Simulation summary

* Mg4Rh4PbSi3 [I4mm]: PET-MAD-S 1.6 (machine-learned potential) shear modulus (Hill average) 42.23 GPa, Young's modulus (Hill average) 110.1 GPa, elastic constant C11 186.7 GPa, elastic constant C12 30.18 GPa, elastic constant C13 64.83 GPa, elastic constant C33 148.9 GPa
* CdZn3Se3Te [P3m1]: PBEsol shear modulus (Hill average) 21.07 GPa, Young's modulus (Hill average) 56.09 GPa, elastic constant C11 81.99 GPa, elastic constant C12 42.04 GPa, elastic constant C13 35.25 GPa, elastic constant C33 110.3 GPa
* Mg3La3CuAu2Zn3 [Imm2]: PET-OMat-S (machine-learned potential) shear modulus (Hill average) 13.62 GPa, Young's modulus (Hill average) 37.95 GPa, highest zone-centre vibration of the computed cell 184.8 cm⁻¹, energy of mixing from MgLaCuZn and MgLaAuZn in the F-43m structure -0.100 meV/atom, Poisson's ratio (Hill average) 0.394, longitudinal speed of sound in a polycrystal 3.303 km/s
* Ti3Cu3SiGe2 [P-62m]: PET-OMat-S (machine-learned potential) shear modulus (Hill average) 67.24 GPa, Young's modulus (Hill average) 172.4 GPa, elastic constant C11 205.0 GPa, elastic constant C12 80.43 GPa, elastic constant C13 108.5 GPa, elastic constant C33 179.4 GPa
* BaPtF6 [R-3m]: PBEsol shear modulus (Hill average) 22.50 GPa, Young's modulus (Hill average) 59.25 GPa, elastic constant C11 77.54 GPa, elastic constant C12 38.54 GPa, elastic constant C13 35.09 GPa
* Al2SSe2 [Imm2]: PET-OMat-S (machine-learned potential) shear modulus (Hill average) 16.97 GPa, Young's modulus (Hill average) 41.18 GPa, Poisson's ratio (Hill average) 0.213, longitudinal speed of sound in a polycrystal 3.805 km/s, transverse speed of sound in a polycrystal 2.298 km/s, elastic Debye temperature 258.0 K
* In5Ga2AsSb6 [R3m]: PET-OMAD-S (machine-learned potential) shear modulus (Hill average) 21.78 GPa, Young's modulus (Hill average) 56.27 GPa, elastic constant C11 77.47 GPa, elastic constant C12 28.64 GPa, elastic constant C13 27.52 GPa, elastic constant C33 82.97 GPa
* SrMgZn2Si2 [P-3m1]: PET-OMat-S (machine-learned potential) shear modulus (Hill average) 24.14 GPa, Young's modulus (Hill average) 62.72 GPa, elastic constant C11 139.5 GPa, elastic constant C12 40.51 GPa, elastic constant C13 32.81 GPa, elastic constant C33 47.00 GPa
* CdAs2 [I4_122]: PET-OMAD-S (machine-learned potential) shear modulus (Hill average) 18.68 GPa, Young's modulus (Hill average) 48.70 GPa, elastic constant C11 46.79 GPa, elastic constant C12 33.80 GPa, elastic constant C13 35.68 GPa, elastic constant C33 80.60 GPa
* GaAsS4 [I-4]: PET-OMAD-S+D3(BJ) (machine-learned potential) (remark: doubtful: it relaxed to a cell whose proportions differ from the given one's by over 8%) shear modulus (Hill average) 20.79 GPa, Young's modulus (Hill average) 50.91 GPa, elastic constant C11 47.26 GPa, elastic constant C12 10.23 GPa, elastic constant C13 30.34 GPa, elastic constant C33 59.27 GPa
* Ga2CO [P-4m2]: PET-OMat-S (machine-learned potential) shear modulus (Hill average) 83.12 GPa, Young's modulus (Hill average) 206.1 GPa, elastic constant C11 299.3 GPa, elastic constant C12 40.41 GPa, elastic constant C13 96.35 GPa, elastic constant C33 153.2 GPa
* Na2Al2P2S [C2/m]: PBEsol shear modulus (Hill average) 21.96 GPa, Young's modulus (Hill average) 55.27 GPa, Poisson's ratio (Hill average) 0.258, longitudinal speed of sound in a polycrystal 5.569 km/s, transverse speed of sound in a polycrystal 3.180 km/s